Calculated properties

r2SCAN+rVV10 predicts that NbCu3Po4 (P-43m, No. 215) (remark: with spin-orbit coupling) has a signed distance to the hull of all other phases (positive above) of 89 meV atom⁻¹.

r2SCAN gives Na15CuSi16O16N16 (P1, No. 1) a signed distance to the hull of all other phases (positive above) of 26 meV atom⁻¹.

r2SCAN gives W5ReSi12 (Cmme, No. 67) a signed distance to the hull of all other phases (positive above) of 29 meV atom⁻¹, a cohesive energy (E_coh) of 6.04 eV per atom and a DOS at E_F of 0.13 per eV per atom.

r2SCANh predicts that HgIn14Ge6S28 (P-1, No. 2) has a signed distance to the hull of all other phases (positive above) of 90 meV atom⁻¹.

r2SCAN predicts that Na2Sb2HTe2O12F (Imm2) has a signed distance to the hull of all other phases (positive above) of 24 meV atom⁻¹.

r2SCAN gives Cs2BaSiO4 (C2/m) a signed distance to the hull of all other phases (positive above) of -13 meV atom⁻¹.

r2SCAN gives Ca9W2O9 (P4/nmm, No. 129) a signed distance to the hull of all other phases (positive above) of 86 meV atom⁻¹ and a DOS at E_F of 0.06 per eV per atom.

r2SCAN predicts that Ga2Al4O9 (P-3c1, No. 165) has a signed distance to the hull of all other phases (positive above) of 13 meV atom⁻¹.

r2SCAN gives Hf4TlC2Bi3 (P-3m1, No. 164) (remark: with spin-orbit coupling) a signed distance to the hull of all other phases (positive above) of 54 meV atom⁻¹.

r2SCAN predicts that SnGe2Si (Pc, No. 7) (remark: with spin-orbit coupling) has a signed distance to the hull of all other phases (positive above) of 41 meV atom⁻¹.

r2SCAN gives Lu5MgAl5SiO18 (P21) a signed distance to the hull of all other phases (positive above) of 56 meV atom⁻¹ and a cohesive energy (E_coh) of 6.72 eV per atom.

r2SCAN gives Sn6As4OS (Cm) (remark: with spin-orbit coupling) a signed distance to the hull of all other phases (positive above) of 141 meV atom⁻¹.